First-principles data

Ge2 Pd2 Pt1(100) slab (Cmc2₁, no. 36), t_film = 3.8 Å by HSEsol -> density of states within about 0.2 eV of the Fermi level 0.464 states/eV per atom
ScMnAsO (P4/nmm), Hf substituting for Sc, 1 in 8 by AM05 (remark: doubtful: it includes the strain energy of another functional's geometry) -> substitution energy 0.52 eV
MnSb2O6 (P-31m), (11-20) surface, 5.2 Å film by HSE06 (remark: doubtful: the cell's symmetry or starting geometry may have kept it from a lower structure) -> electron affinity 5.58 eV
ZrTi4Ir (C2/m), (010) surface, 4.5 Å film by HSE12 -> density of states within about 0.2 eV of the Fermi level 0.552 states/eV per atom